Calculations on O2 adsorbed on Ru(0001) precovered with 1.3 dmbd per nm² (1.59 nm² cell, dmbd: 2,3-dimethylbutadiene) with rev-vdW-DF2 (remark: an adsorbed state may be short-lived) yield a shortest bond from adsorbate O to surface Ru of 1.96 Å and a O-O bond length within the adsorbate of 1.44 Å.